the study of adsorption in HSE06+D4 (starting from r²SCAN's structures) run on Pt2TiAl(10-12) surface [P6_3/mmc, hexagonal] finished: adsorption energy of Cl by HSE06+D4 = -2.43 eV
the study of adsorption in HSE06+D4 (starting from r²SCAN's structures) run on Mg4Zn7Al10(0001) surface [P-3, trigonal] finished: adsorption energy of Cl by HSE06+D4 = -1.35 eV, adsorption energy of OH by HSE06+D4 = -0.87 eV, adsorption energy of Cl less that of OH by HSE06+D4 = -0.48 eV
the study of adsorption in HSE06+D4 (starting from r²SCAN's structures) run on Li9Ti20N30 [C2], (100) surface finished: adsorption energy of Cl by HSE06+D4 = -2.97 eV
the study of adsorption in HSE06+D4 (starting from r²SCAN's structures) run on ScTi2Si6(110) surface [Cmcm, orthorhombic] finished: adsorption energy of Cl by HSE06+D4 = -2.53 eV, adsorption energy of OH by HSE06+D4 = -1.95 eV, adsorption energy of Cl less that of OH by HSE06+D4 = -0.58 eV
the study of adsorption in HSE06+D4 (starting from r²SCAN's structures) run on Al16GeSb15 [I-43m], (110) surface (remark: on one of two sides that nearly tie) finished: adsorption energy of Cl by HSE06+D4 = -1.56 eV
the study of adsorption in HSE06+D4 (starting from r²SCAN's structures) run on orthorhombic Fe2Mo3O12(100) surface, slab: large finished: adsorption energy of Cl by HSE06+D4 = 2.02 eV, adsorption energy of F by HSE06+D4 = 2.56 eV, adsorption energy of Cl less that of F by HSE06+D4 = -0.54 eV